| compound | symmetry | case | theory | remark | cleavage energy Ecl [J/m^2] |
|---|---|---|---|---|---|
| niobium molybdenum rhenium sulfide (NbMoReS6) | No. 8 | two-dimensional crystal, 1 ML | r2SCAN+D3(BJ)-ATM | - | 0.31 |
| β-GaS | - | two-dimensional crystal, 1 ML | PET-MAD-S 1.6+D3(BJ) (machine-learned potential) | - | 0.31 |
| BiLiCl2Br2 | No. 65 | two-dimensional crystal, 5 monolayers | r2SCAN+rVV10 | - | 0.24 |
| BiSbS3 | P21/m | sheet, 2 layers | r2SCAN+D3(BJ)-ATM | - | 0.22 |
| MnPSe3 | R-3 | sheet, 2 layers | LDA | not the ground state | 0.19 |
| romarchite (SnO) | - | two-dimensional crystal, 2 monolayers | PBE+D3(BJ) | - | 0.58 |
| ordered W0.5Mo0.5VO5 | No. 81 | two-dimensional crystal, 2 monolayers | SevenNet-l3i5+D3(BJ) (machine-learned potential) | - | 0.77 |
| ordered GaSe0.5S0.5 | No. 164 | two-dimensional crystal, 3 monolayers | PBE+D3 | - | 0.27 |
| rhombohedral graphite (C) | R-3m | sheet, 4 layers | r2SCAN+rVV10 | - | 0.41 |
| Nb2O5 | P21/m | sheet, 2 layers | PBE+D3(BJ) | - | 0.55 |
| BiSb3SeTe5 | No. 8 | two-dimensional crystal, 2 monolayers | PBE+D3(BJ) | - | 0.46 |
| barium tin fluoride (BaSnF4) | No. 129 | two-dimensional crystal, 1 ML | PBE+D3(BJ) | - | 0.27 |
| 1T-HfS2 | - | two-dimensional crystal, 2 monolayers | PBE+D3(BJ) | - | 0.41 |
| lithium aluminum gallium sulfide (Li3AlGa2S6) | No. 5 | two-dimensional crystal, 1 ML | PBE+D3 | doubtful: it includes the strain energy of another functional's geometry | 0.31 |
| InSb3Te6 | No. 6 | two-dimensional crystal, 2 monolayers | PET-OMAD-S+D3(BJ) (machine-learned potential) | - | 0.79 |
| MoSeTe | No. 164 | two-dimensional crystal, 3 monolayers | PBE+D3(BJ) | - | 0.60 |